crystal	space group	case	functional	remark	result
the reaction NH2* → NH* + H* on Ir(111) precovered with 5.8 NH per nm²	-	1.03 nm² cell	r²SCAN+rVV10//rev-vdW-DF2	not checked against measurements	reaction energy (each species adsorbed separately) -0.08 eV
gas-phase reaction Zn(triaz)2 → Zn(triaz) + triaz	-	triaz: 1,3-diisopropyltriazenido	PBE0-D3(BJ)	-	Zn-N distance to the leaving ligand in the reactant 2.030 Å; total Wiberg-Mayer bond order to the leaving ligand 0.53; Bader charge on the leaving ligand in the reactant -0.59 e; electronic dissociation energy to unrelaxed fragments 389 kJ/mol
α-quartz SiO2	-	substitutional fluorine on the oxygen site next to substitutional zirconium on the silicon site, charge state -1	r²SCAN	-	Bader charge of O (mean over 2 atoms 3.4 Å from the defect's centre) -1.62 e; Bader charge of Si (one atom 3.4 Å from the defect's centre) 3.23 e; Bader charge of O (mean over 2 atoms 3.5 Å from the defect's centre) -1.62 e; Bader charge of O (one atom 3.6 Å from the defect's centre) -1.61 e; Bader charge of Si (one atom 3.9 Å from the defect's centre) 3.23 e; Bader charge of Si (one atom 4.1 Å from the defect's centre) 3.22 e
amorphous InGaZnO4 quenched at 3 K/ps	-	In atom (bonded to 6 O at 2.09 to 2.37 Å), defect-free, melt-quenched sample 7	HSE06 on r²SCAN geometries	such values missed their lab check, which had only other elements; a learned potential made the glass	quadrupole coupling C_Q of ¹¹⁵In 131 MHz
Cu	Fm-3m	brittle cleavage parallel to the (310) crystallographic plane, fracture between adjacent planes of atoms initially 0.56 Å apart	r²SCAN	-	rigid separation energy (at a rigid opening of 0.15 Å) 0.098 J/m²; rigid separation energy (at a rigid opening of 0.3 Å) 0.337 J/m²; rigid separation energy (at a rigid opening of 0.45 Å) 0.648 J/m²; rigid separation energy (at a rigid opening of 0.6 Å) 0.990 J/m²; rigid separation energy (at a rigid opening of 0.8 Å) 1.444 J/m²; rigid separation energy (at a rigid opening of 1.05 Å) 1.963 J/m²
second transition state in the aqueous oxidation of the Si-Si bond of Si(OH)-Si under the dimer of a nine-atom cage cut from Si(100) and capped with H (a cluster model of silicon) by peracetic acid	-	3 further explicit waters, etchant at 1 mol/L, multistep oxidation; at this point: Si-O forms, Si-Si breaks and O-O breaks	B3LYP-D4/C-PCM	-	Si-Si distance (bond to the leaving group) 2.429 Å; magnitude of the imaginary frequency 216 cm-1
BPSG (Si28B6P4O75 model, Si:B:P = 14:3:2)	-	reaction P-O + H2 → P-H + H-O of one molecule with one P-O bond, one typical site, d(P–O) = 1.57 Å, ∠P–O–Si = 128°, attacked P coordination 4 O, leaving O coordination 1 P + 1 Si	PBE0-D3(BJ) on r²SCAN+rVV10 geometries	the glass is a bond-switching model	theoretical gap of the cell at Γ (before the molecule comes) 7.73 eV; theoretical gap of the cell at Γ (with the molecule beside it, before it reacts) 7.77 eV; theoretical gap of the cell at Γ (in the product) 7.61 eV
diamond cubic Si	Fd-3m	arsenic at a substitutional site next to selenium at a substitutional site, total magnetization (μB): 0 for q = +1, 1 for q = 0	DD-r²SCAN + one-dimensional multiphonon theory with HSE06 coupling	from an extrapolated curve; other routes probably dominate; such values missed their lab check badly, and real capture can be far faster	direct multiphonon capture cross-section at 300 K (electron capture at charge +1) 8.1e-16 cm²
aqueous [FeCl3(H2O)2]⁻	-	trigonal bipyramidal, quintet	ωB97M-V/SMD//B3LYP-D4 with no outer waters	-	lowest Wiberg bond order from Fe to Cl 0.29; highest Wiberg bond order from Fe to Cl 0.36; Wiberg bond order from Fe to water 0.12
aqueous cleavage of the Si-O bond of Si(OH)3-OC2H5 (a cluster model of deposited SiO2) by acid hydrolysis with H3O⁺	-	3 additional explicit H₂O, etchant at 1 mol L⁻¹, associative reaction path	PBE0-D3(BJ)/SMD//B3LYP-D4	this method missed its lab check; probably too high, as the hydronium must stay beside the bond	Gibbs energy barrier at 25 °C (largest rise from the reactants or any minimum reached first) 69.2 kJ/mol; log10 of the Eyring rate per bond in s⁻¹ (25 °C, 1 mol/L of etchant) 0.7
dissociative electron attachment to gas-phase SiCl3(NSi2H6) producing SiCl3⁻ and NSi2H6	-	-	r²SCAN-D4//ωB97X-D3(BJ)	not checked against measurements	thermochemical threshold energy at 0 K 1.87 eV
gaseous BOF	-	name: fluorooxoboron	ωB97M-V without VV10//ωB97X-D3(BJ)	-	dipole moment 2.19 D